compound & space group & theory & result \\
\hline
Ru₄MgSr₁₀O₂₀ & No. 87 & r²SCAN shifted to the HSE06 gap & refractive index at 589 nm (across c) 1.85; refractive index at 589 nm (along c) 2.32 \\
C₃H₆BiN₉O & No. 14 & r²SCAN+rVV10 shifted to the HSE06 gap & refractive index at 589 nm (along b) 1.78; refractive index at 589 nm (at 26° from c) 2.04; refractive index at 589 nm (at 27° from a) 2.43 \\
TiRbSbO₄ & No. 11 & r²SCAN shifted to the HSE06 gap & refractive index at 589 nm (at 12° from a) 1.88; refractive index at 589 nm (along b) 1.96; refractive index at 589 nm (at 11° from c) 2.02 \\
C16H14N2O10 & P-1 & r²SCAN+rVV10 shifted to the HSE06 gap & refractive index at 589 nm (at 28° from b) 1.55; refractive index at 589 nm (at 15° from c) 1.87; refractive index at 589 nm (at 41° from a) 2.17 \\
ordered Cd₀.₅Zn₀.₅Te₀.₅Se₀.₅ & No. 160 & r²SCAN+rVV10 shifted to the HSE06 gap & refractive index at 589 nm (across c) 2.76; refractive index at 589 nm (along c) 2.95 \\
Re₂CdBa₄O₁₂ & No. 160 & r²SCAN shifted to the HSE06 gap & refractive index at 589 nm (across c) 2.29; refractive index at 589 nm (along c) 2.25 \\
YBSe₃ & No. 14 & r²SCAN shifted to the HSE06 gap & refractive index at 589 nm (perpendicular to the bc plane) 2.86; refractive index at 589 nm (along b) 2.86; refractive index at 589 nm (along c) 3.04 \\
HgCoC₂O₆ & No. 148 & r²SCAN+U shifted to the HSE06 gap & refractive index at 589 nm (across c) 2.00; refractive index at 589 nm (along c) 1.76 \\
VPbO₃Cl & No. 62 & r²SCAN+rVV10 shifted to the HSE06 gap & refractive index at 589 nm (along a) 2.38; refractive index at 589 nm (along b) 2.46; refractive index at 589 nm (along c) 2.34 \\
Fr2LiRh3F12 & R-3m & r²SCAN shifted to the HSE06 gap & refractive index at 589 nm (across c) 1.81; refractive index at 589 nm (along c) 1.72 \\
ZnVMoO4 & C2/c & r²SCAN+U shifted to the HSE06 gap & refractive index at 589 nm (at 56° from c) 2.21; refractive index at 589 nm (along b) 2.33; refractive index at 589 nm (at 12° from a) 2.35 \\
NbRb₂Br₂Cl₄ & No. 139 & r²SCAN+rVV10 shifted to the HSE06 gap & refractive index at 589 nm (across c) 1.75; refractive index at 589 nm (along c) 1.60 \\
C₁₀H₆B₂N₄F₄ & No. 12 & r²SCAN+rVV10 shifted to the HSE06 gap & refractive index at 589 nm (at 51° from c) 1.47; refractive index at 589 nm (along b) 1.72; refractive index at 589 nm (at 38° from a) 2.07 \\
MnP₄ & No. 9 & r²SCAN shifted to the HSE06 gap & refractive index at 589 nm (at 31° from a) 4.16; refractive index at 589 nm (along b) 4.26; refractive index at 589 nm (at 35° from c) 4.53 \\
NbCs₂Cl₂F₄ & No. 12 & r²SCAN+rVV10 shifted to the HSE06 gap & refractive index at 589 nm (at 19° from c) 1.61; refractive index at 589 nm (along b) 1.66; refractive index at 589 nm (at 16° from a) 1.78 \\
Ba₂GeS₄ & No. 40 & r²SCAN+rVV10 shifted to the HSE06 gap & refractive index at 589 nm (along a) 2.26; refractive index at 589 nm (along b) 2.21; refractive index at 589 nm (along c) 2.27 \\
C₁₂H₂₀N₂OSi & No. 4 & r²SCAN+rVV10 shifted to the HSE06 gap & refractive index at 589 nm (at 10° from c) 1.62; refractive index at 589 nm (along b) 1.65; refractive index at 589 nm (nearly perpendicular to the bc plane) 1.67 \\
K3NaMg2Cl8 & P-3m1 & r²SCAN+rVV10 shifted to the HSE06 gap & refractive index at 589 nm (across c) 1.57; refractive index at 589 nm (along c) 1.59 \\
PaCuFrS₃ & No. 63 & r²SCAN+rVV10 shifted to the HSE06 gap & refractive index at 589 nm (along a) 2.49; refractive index at 589 nm (along b) 2.20; refractive index at 589 nm (along c) 2.51 \\
Bi₄Sb₂S₉ & No. 15 & r²SCAN+rVV10 shifted to the HSE06 gap & refractive index at 589 nm (nearly perpendicular to the bc plane) 3.55; refractive index at 589 nm (at 8° from c) 3.75; refractive index at 589 nm (along b) 4.01 \\
NaLi2SbCl8 & P-1 & r²SCAN+rVV10 shifted to the HSE06 gap & refractive index at 589 nm (at 24° from b) 1.76; refractive index at 589 nm (at 23° from c) 1.91; refractive index at 589 nm (at 28° from a) 2.02 \\
PbNaP₃O₉ & No. 2 & r²SCAN shifted to the HSE06 gap with spin–orbit coupling & refractive index at 589 nm (at 51° from c) 1.70; refractive index at 589 nm (at 34° from a) 1.72; refractive index at 589 nm (at 44° from b) 1.74 \\
Au₂PbS₄ & No. 88 & r²SCAN shifted to the HSE06 gap & refractive index at 589 nm (across c) 3.51; refractive index at 589 nm (along c) 4.44 \\
ternary skutterudite Rh₂Ge₃Se₃ & No. 148 & r²SCAN shifted to the HSE06 gap & refractive index at 589 nm (across c) 4.80; refractive index at 589 nm (along c) 4.65 \\
C₆H₃N₅ & No. 14 & r²SCAN+rVV10 shifted to the HSE06 gap & refractive index at 589 nm (perpendicular to the ab plane) 1.62; refractive index at 589 nm (along b) 1.93; refractive index at 589 nm (along a) 2.21 \\
LaSbS₃ & No. 14 & r²SCAN+rVV10 shifted to the HSE06 gap & refractive index at 589 nm (nearly perpendicular to the ab plane) 2.86; refractive index at 589 nm (at 4° from a) 2.91; refractive index at 589 nm (along b) 2.95 \\
VTaCa₂O₆ & No. 14 & r²SCAN+U shifted to the HSE06 gap & refractive index at 589 nm (at 22° from a) 2.14; refractive index at 589 nm (at 23° from b) 2.19; refractive index at 589 nm (at 50° from c) 2.20 \\
C₆H₆ClNO₂S & No. 9 & r²SCAN+rVV10 shifted to the HSE06 gap & refractive index at 589 nm (at 20° from c) 1.57; refractive index at 589 nm (along b) 1.89; refractive index at 589 nm (at 17° from a) 1.90 \\
ordered NaLiSe₀.₅S₀.₅ & No. 99 & r²SCAN shifted to the HSE06 gap & refractive index at 589 nm (across c) 2.06; refractive index at 589 nm (along c) 2.08 \\
ZrPN3 & C2/c & r²SCAN shifted to the HSE06 gap & refractive index at 589 nm (at 26° from a) 2.48; refractive index at 589 nm (along b) 2.51; refractive index at 589 nm (at 41° from c) 2.68 \\
PtPdLa₂O₆ & No. 12 & r²SCAN shifted to the HSE06 gap & refractive index at 589 nm (nearly perpendicular to the bc plane) 2.48; refractive index at 589 nm (along b) 2.60; refractive index at 589 nm (at 8° from c) 2.65 \\
MgNb2Co3Sb3 & Cc & r²SCAN shifted to the HSE06 gap & refractive index at 589 nm (nearly perpendicular to the ab plane) 5.78; refractive index at 589 nm (at 8° from a) 5.93; refractive index at 589 nm (along b) 6.00 \\